According to r²SCAN, arsenopyrite-type IrN2 (-2.4% uniaxial strain along [010]) has a lowest optical phonon at the zone centre (negative if imaginary) of 179.1 cm⁻¹.

At the GGA-PBEsol level, K3CsFr2Br6 [C2/m] shows a lowest optical phonon at the zone centre (negative if imaginary) of 33.35 cm⁻¹, a mean electronic relative permittivity of 2.711 and a long-wavelength refractive index (mean over directions) of 1.647.